First-principles data

ωB97X-D3(BJ) predicts that gaseous NiCpF⁻ (doublet, anion of: (cyclopentadienyl)fluoronickel) has a smallest nickel–carbon internuclear separation (central atom to ligand) of 2.039 Å, a longest Ni(center)–C(ligand) distance of 2.672 Å, a Ni–F distance of 1.846 Å and an angle subtended at Ni by the cyclopentadienyl ring centre and the F atom of 157 °.
ωB97X-D3(BJ) gives gaseous Ni(allyl)2 (name: bis(allyl)nickel) a smallest nickel–carbon internuclear separation (central atom to ligand) of 1.975 Å, a longest Ni(center)–C(ligand) distance of 2.004 Å and an allyl-Ni-allyl angle of 180 degrees.
PBE0-D3(BJ) predicts that gaseous Ni(iPrCp)2 has a shortest Ni-C distance, centre to ligand of 2.171 Å, a largest Ni-C separation between central Ni and a ligand C of 2.187 Å, an IAO charge on the central Ni of 1.16 e and a net atomic charge of the central nickel atom by Bader partitioning of 0.84 e.
ωB97X-D3(BJ) gives gaseous Ni(MeCp) (name: (methylcyclopentadienyl)nickel) a smallest nickel–carbon internuclear separation (central atom to ligand) of 2.139 Å and a longest Ni(center)–C(ligand) distance of 2.160 Å.